Simulation summary

formula & system & theory & remark & result \\
\hline
amorphous Si3N4 with 4.3 NH2 and 4.3 NH per nm², carrying the product of N-H* + WF6 → N-WF5* + HF & reaction WF5* + H2 → WHF4* + HF, 1.16 nm² cell & HSE06-D3(BJ)//r2SCAN+rVV10 & not checked against measurements; its edge-sharing tetrahedra may be unusually reactive; one patch of a glass that a learned potential made; the precursor's own reaction is doubtful; the products lie above the transition state; the slab has a lower form & activation barrier (from the adsorbed state) 0.99 eV; transition-state energy (relative to the separated reactants) 0.88 eV \\
a-SiO2 surface with OH coverage of 4.1 nm⁻² & etch step (*O)2SiF2 + FNO(g) → (*O)SiF3 + *ONO (FNO breaking the Si-O back bond; once the site has reacted with 1 HF), site: Si, initial bonds: F 1.57 Å, F 1.58 Å, O 1.60 Å, O 1.61 Å, bond broken: 1.61 Å, cell area: 1.45 nm² & RPBE//r2SCAN+rVV10 & r2SCAN+rVV10 missed its lab check on barriers; a lower path may exist; one patch of a glass that a learned potential made; one site of one small amorphous model; the surface is metastable, as it has a lower form & activation barrier (from the adsorbed state) 0.80 eV; transition-state energy (relative to the separated reactants) 0.66 eV; reverse barrier 0.78 eV \\
Cu2O(100) with bridging OH at an areal density of 5.6/nm², standing in for copper's native oxide & reaction Mo(cht)(CO)3 → C10H7MoO3* + H* (by C-H scission; Mo(cht)(CO)3 = tricarbonyl(cycloheptatriene)molybdenum), supercell area of 1.43 nm² & HSE06-D3(BJ)//r2SCAN+rVV10 & r2SCAN+rVV10 missed its lab check on barriers & activation barrier (from the adsorbed state) 1.69 eV; transition-state energy (relative to the separated reactants) 0.62 eV \\
GaAs(110), with one OH on each top Ga and one H on each top As & reaction O-H* + MoO2Cl2 → O-MoO2Cl* + HCl (first ligand exchange), 1.35 nm² cell & HSE06-D3(BJ)//r2SCAN+rVV10 & r2SCAN+rVV10 missed its lab check on barriers & activation barrier (from the adsorbed state) 0.69 eV; transition-state energy (relative to the separated reactants) -0.69 eV; reverse barrier (from the adsorbed products) 0.09 eV; overall barrier (largest rise from any state to a later one, desorption included) 0.82 eV \\
Ag(111) with 0.9 Cl per nm² on its terrace & etch step *AgCl + *Cl → AgCl2(g) (the Ag is an adatom, and takes Cl from the terrace), 1.15 nm² cell & RPBE//r2SCAN+rVV10 & not checked against measurements; the saddle may be that of another motion & activation barrier 0.05 eV; reverse barrier (from the adsorbed products) 0.02 eV \\
fluorinated monoclinic HfO2(-111), with 18.3 F per nm² & ligand transfer F* + Zn(CH3)2 → CH3* + ZnF(CH3), which hands CH3 to a top Hf atom (originally bonded to 5 F and 3 O), 1.31 nm² cell & HSE06-D3(BJ)//r2SCAN+rVV10 & r2SCAN+rVV10 missed its lab check on barriers; a lower path may exist; the starting site has a lower form; the surface is metastable, as it has a lower form & activation barrier (from the adsorbed state) 0.77 eV; transition-state energy (relative to the separated reactants) 0.26 eV; reverse barrier (from the adsorbed products) 0.96 eV; overall barrier (largest rise from any state to a later one, desorption included) 1.84 eV \\
clean W(110) & reaction PC4H11O3* → PC4H10O2* + HO* at a full inhibitor layer of butylphosphonic acid (bound by BuPO3H2 → PC4H10O3* + ½ H2; 5.4 per nm²), supercell area of 1.48 nm² & optB88-vdW//r2SCAN+rVV10 & r2SCAN+rVV10 missed its lab check on layers' densities and losses; an unconfirmed saddle; other bonds change too; the initial surface has a lower form & activation barrier 0.62 eV \\
(100)-oriented β-ZrF4 surface & ligand transfer F* + AlCl(CH3)2 → CH3* + AlFCl(CH3), which hands CH3 to a top Zr atom (originally bonded to 6 F), cell area 1.54 nm² & RPBE//r2SCAN+rVV10 & r2SCAN+rVV10 missed its lab check on barriers; a higher saddle may lie on the way; the barrier may be largely the molecule's release from another site & activation barrier (from the adsorbed state) 0.87 eV; transition-state energy (relative to the separated reactants) 0.48 eV; reverse barrier (from the adsorbed products) 0.53 eV; overall barrier (largest rise from any state to a later one, desorption included) 1.00 eV \\
H-terminated Si(100)-(2×1), one H per surface dimer atom & reaction EtOH → OEt* + H* (by O-H scission, opening one of the surface's Si-Si bonds; EtOH = ethanol), supercell area of 1.18 nm² & rev-vdW-DF2//r2SCAN+rVV10 & r2SCAN+rVV10 missed its lab check on barriers & activation barrier (from the adsorbed state) 1.07 eV; transition-state energy (relative to the separated reactants) 0.77 eV \\
H-terminated GaN(0001) & reaction Ga(CH3)3(g) + H* → Ga(CH3)2* + CH4(g) (exchange with a surface group; the molecule's C atom bonds to the surface group's H atom, and the rest of the molecule stays on the surface) at a surface Ga atom, H on 3 of every 4 surface atoms, 1.05 nm² slab cell & RPBE//r2SCAN+rVV10 & not checked against measurements; other bonds change too & activation barrier (from the start of the path) 2.16 eV; transition-state energy (relative to the separated reactants) 1.96 eV \\
AlN(10-10) passivated with NH2 on Al and H on N, one on each top-layer atom & reaction N-H* + N-AlMeCl* → (N)2AlCl* + CH4 (later ligand exchange; following N-H* + AlMe2Cl → N-AlMeCl* + CH4; the grafted Al is bonded to one N and one NH2 of the surface), surface supercell of 0.93 nm² & HSE06-D3(BJ)//r2SCAN+rVV10 & r2SCAN+rVV10 missed its lab check on barriers; may be largely strain & activation barrier 1.71 eV; reverse barrier (from the adsorbed products) 1.19 eV \\
otherwise clean pseudomorphic Si0.75Ge0.25(001)-2×1 on Si (−1.0% in-plane strain) & reaction Cl* + H* → HCl(g) (recombinative desorption) at neighbouring atoms of two dimers in one row (Si-Cl and Si-H), surface supercell of 2.36 nm² & r2SCAN+rVV10 & this method missed its lab check on barriers; one random arrangement of the alloy; the saddle may be that of another motion & activation barrier 2.31 eV; reverse barrier (from the adsorbed products) 0.07 eV; overall barrier (largest rise from any state to a later one, desorption included) 2.65 eV \\